Simulation summary

PBE gives double perovskite Ba₂ScNbO₆ an E_f of -3.1 eV per atom.
r2SCAN+rVV10 gives rock-salt ZrC (Fm-3m) an E_f of -1.1 eV per atom. As measured, it has a formation enthalpy of -0.976 eV/atom (298 K).
r2SCAN gives Ti₃P₂Te₃ (P6̄2m) (remark: doubtful: it includes the strain energy of another functional's geometry) an E_f of -0.3 eV per atom.
vdW-DF-cx predicts that CuRuIrNi (F-43m) (remark: doubtful: it includes the strain energy of another functional's geometry) has an E_f of 0.3 eV per atom.
PBE gives NiCuSnBi (Pmm2) an E_f of 0.0 eV per atom.
r2SCAN gives GaAlN₂ (P3m1) (ordered P3m1 structure with 33% unlike-atom pairs) (remark: doubtful: it includes the strain energy of another functional's geometry) an E_f of -1.1 eV per atom.
SCAN gives PtNi3Cu2Al4 (P3m1) (remark: doubtful: it includes the strain energy of another functional's geometry) an E_f of -0.6 eV per atom.
MACE-MPA-0 (machine-learned potential) predicts that MoCoNiSi₆ (I4mm) has an E_f of -0.3 eV per atom.
PBE predicts that Hf₄Zr₂CN₅ (Cm) has an E_f of -1.8 eV per atom.
revPBE predicts that CdSn₅O₆ (P4mm) (remark: doubtful: it includes the strain energy of another functional's geometry) has an E_f of -1.0 eV per atom.
PBE+D3(BJ) predicts that AlB₅P₆ (P6̄m2) has an E_f of 0.4 eV per atom.
PBE+U gives Li₂Ni₂SnO₆ (Cmce) an E_f of -1.6 eV per atom.
PBE predicts that Ho₂Fe₄Co₁₃ (R3m) has an E_f of -0.1 eV per atom.
LAK gives LaFe2Ge2 (I4/mmm) (remark: doubtful: it includes the strain energy of another functional's geometry) an E_f of 0.0 eV per atom.
r2SCAN predicts that cubic RbPbBr₃ has an E_f of -1.5 eV per atom.
PBEsol predicts that Ta₂MoC₃ (I4/mmm) (remark: doubtful: it includes the strain energy of another functional's geometry) has an E_f of -0.5 eV per atom.
PET-MAD-S 1.6 (machine-learned potential) predicts that Hg₂PBr (R3m) has an E_f of -0.2 eV per atom.
PBE predicts that Nb₃Co₃Ge₂Si (P6̄2m) (remark: doubtful: it includes the strain energy of another functional's geometry) has an E_f of -0.5 eV per atom.
r2SCAN gives cubic PbHfO3 (Pm-3m) (remark: doubtful: it includes the strain energy of another functional's geometry) an E_f of -2.7 eV per atom.
PBE predicts that Y3In2Ga3 (P-6m2) has an E_f of -0.3 eV per atom.
r2SCAN predicts that cubic SrSnO₃ (Pm3̄m) has an E_f of -2.5 eV per atom.
WC predicts that KLi3H8N4 (I-4) (remark: doubtful: it includes the strain energy of another functional's geometry) has an E_f of -0.5 eV per atom.
PET-MAD-S 1.6 (machine-learned potential) predicts that Li2AuBi (F-43m) has an E_f of -0.5 eV per atom.
PET-OMat-S (machine-learned potential) gives TaMoS₂Se₂ (P3m1) (remark: doubtful: it includes the strain energy of another functional's geometry) an E_f of -0.8 eV per atom.